DFT results

ωB97M-V/SMD//B3LYP-D4 with 12 explicit outer waters and a learned potential's vibrations run on the aqueous conversion of [B(C4H4O6)(OH)2]⁻ (tetrahedral, singlet, ligand bound by 1 alcohol O and 1 carboxyl O, protonated at alcohol O and carboxyl O) to [B(C4H3O6)(OH)(H2O)]⁻ (tetrahedral, singlet, ligand bound by 1 alcohol O and 1 carboxyl O, protonated at alcohol O), balanced by liquid water; ligand, in any protonation state: L-tartrate (remark: not checked against measurements; unsure by about 10 kJ/mol) finished: standard Gibbs energy change at 25 °C = 3.0 kJ/mol